Computed values

* dhcp Pd (P63/mmc): GFN1-xTB (tight binding) (remark: without LO-TO splitting) highest Γ-point phonon frequency 188 cm^-1
* cubic MoC (Fm-3m), cell parameters taken from NbC: GGA-PBEsol (remark: without LO-TO splitting) highest Γ-point phonon frequency 295 cm^-1